Computed values

* BaNiSn3 (#107), -2% equibiaxial strain in (001): PBEsol+DMFT largest screened d-shell local moment in the paramagnetic phase 0.044 μ_B, maximum instantaneous local moment of a d shell 0.936 μ_B, mass enhancement m*/m 1.089
* W2Ti (Cmcm): PBEsol+DMFT largest screened d-shell local moment in the paramagnetic phase 0.105 μ_B, maximum instantaneous local moment of a d shell 1.594 μ_B, mass enhancement m*/m 1.049